Task: estimate the r2SCAN+rVV10 result for a γ-Sr2GeSe4(010)/tetragonal CuGaS2(110) junction, fit 2.
Answer: ideal work of separation 0.666 J/m^2, shortest interatomic distance across the interface 2.47 Å and dipole-induced potential shift at the interface -1.52 eV

Q: What does r2SCAN+rVV10 with HSE06 band edges give for C2/m NbAs2(001) on P63mc ZnO(10-10) (remark: this method failed a lab check: a barrier's change between two metals on one substrate)?
A: The barrier height ΦBn is -0.102 eV and the barrier height ΦBp is 2.62 eV.